First-principles data

transition-state theory on r²SCAN+rVV10 predicts that the reaction Sn-O-H* + InMe3 → Sn-O-InMe2* + CH4 (next cycle's ligand exchange; following O-H* + SnCl4 → O-SnCl3* + HCl and then O-SnCl3* + H2O → O-SnCl2(OH)* + HCl and then O-SnCl2(OH)* + H2O → O-SnCl(OH)2* + HCl and then O-SnCl(OH)2* + H2O → O-Sn(OH)3* + HCl; the grafted Sn is bonded to one O and one OH of the surface) on low-cristobalite SiO$_{2}$(101) carrying 4.9 single (Q³) SiOH groups per 100 Å² (1.63 nm² cell) (remark: this method missed its lab check on barriers; other bonds change too; the starting surface has a lower form) has a log10 of the rate of crossing the barrier in s⁻¹ (from the gas at 1 Torr, per free site, 200 °C) of 3.8, a log10 of the rate of crossing the barrier in s⁻¹ (from the gas at 1 Torr, per free site, 300 °C) of 3.0, a log10 of the rate of crossing the barrier in s⁻¹ (from the gas at 1 Torr, per free site, 400 °C) of 2.5, a log10 of the rate constant of crossing the barrier in s⁻¹ (from the adsorbed state, 100 °C) of 4.3, a log10 of the rate constant of crossing the barrier in s⁻¹ (from the adsorbed state, 200 °C) of 5.9 and a log10 of the rate constant of crossing the barrier in s⁻¹ (from the adsorbed state, 300 °C) of 6.9.
r²SCAN on HSE06 geometries gives Re on C's site in C [Fd-3m] (charge +1, spin 1, about Td symmetry, nucleus: Re with 12 C at 1.85 to 2.59 Å, part of the defect and with the most spin) a net spin on the atom (in its Voronoi cell) of 1.417 electrons.